First-principles data

- orthorhombic Ca₃Cu₁₁ (space group Immm, #71): r²SCAN density of states at the Fermi level 0.36 per eV per atom
- orthorhombic Ba₃Al (space group Cmcm, #63): r²SCAN density of states at the Fermi level 0.70 per eV per atom
- TiRhCu (space group C2/c): r²SCAN density of states at the Fermi level 0.43 per eV per atom
- tetragonal PdCu₅Au₂ (space group I4/mmm, #139): r²SCAN density of states at the Fermi level 0.26 per eV per atom